Calculated properties

With PBEsol, we obtain for Si(001) + 1 P + 1 H (structure 467908) an energy relative to the initial configuration of -1.99 eV.
With PBEsol, we obtain for HfO2: monoclinic HfO2 with 1 Ag, 1 F and 1 H added, in charge state +2, structure 6c94d6 an energy relative to the initial configuration of -1.31 eV.
With PBEsol, we obtain for SiC: 4H-SiC with 1 B, 2 C and 1 N added, and 1 Si removed, in charge state +1, structure a08266 an energy relative to the initial configuration of 0.01 eV.